Computed values

MgCu2GeSe4 in I-42m, neutral Cu-on-Mg antisite, 32-atom cell, from the pure elements
functional: N12
formation energy: 1.76 eV

tetragonal Ir9RuNb2 in P4/mmm, neutral Ru on the Nb site, 48-atom cell, chemical potentials of the pure elements
functional: HSE
remark: doubtful: it includes the strain energy of another functional's geometry
formation energy: 3.37 eV

In2Ga2PSb3 in R-3m, neutral In vacancy, 32-atom cell, from the pure elements
functional: vdW-DF2
remark: doubtful: it includes the strain energy of another functional's geometry
formation energy: 0.29 eV

rhombohedral AuNb2C in R-3m, neutral Nb vacancy, 28-atom cell, chemical potentials of the pure elements
functional: r2SCAN+SOC
remark: doubtful: it includes the strain energy of another functional's geometry
formation energy: 3.48 eV

NaPoSe2 in I41/amd, neutral Se-on-Na antisite, 32-atom cell, from the pure elements
functional: r²SCAN
remark: doubtful
formation energy: 3.99 eV

tetragonal Ru2CaP2 in I4/mmm, neutral Ru vacancy, 25-atom cell, chemical potentials of the pure elements
functional: r2SCAN+rVV10
formation energy: 1.91 eV

tetragonal InFe2Hf3 in P4/mmm, neutral Hf on the Fe site, 24-atom cell, chemical potentials of the pure elements
functional: GGA-PBEsol
formation energy: 2.61 eV

triclinic Ag3BaSb2 in P-1, neutral N in an interstitial position, 24-atom cell, chemical potentials of the pure elements
functional: r²SCAN
formation energy: 1.23 eV

Ir4Zn3Si in I4/mmm, neutral Ir-on-Zn antisite (14-fold site), 32-atom cell, from the pure elements
functional: r²SCAN
remark: doubtful
formation energy: 1.84 eV

tetragonal CdCs3Br5 in I4/mcm, neutral Cs vacancy (11-fold site), 36-atom cell, chemical potentials of the pure elements
functional: GGA-PBEsol
formation energy: 4.56 eV

orthorhombic Mo2WNb3 in Cmmm, neutral Nb vacancy (next to 6 Mo and 2 Nb), 24-atom cell, chemical potentials of the pure elements
functional: r2SCAN+SOC
remark: doubtful: it includes the strain energy of another functional's geometry
formation energy: 4.16 eV

Ni2Cu3Al3 in P-62m, neutral Al-on-Ni antisite, 24-atom cell, from the pure elements
functional: HSE
remark: doubtful: it includes the strain energy of another functional's geometry
formation energy: 1.65 eV